Simulation summary

spin-polarised G₀W₀@r2SCAN+U predicts that CaCuPt2O6 (Cmmm) (start: r²SCAN+U) has an energy separation from the CBM up to the lowest empty d state in one-shot GW on r2SCAN+U of 0.00 eV.
spin-polarised G₀W₀@r2SCAN+U gives T′-CuLa2O4 (No. 139) (start: r²SCAN+U) an energy separation from the CBM up to the lowest empty d state in one-shot GW on r2SCAN+U of 0.00 eV.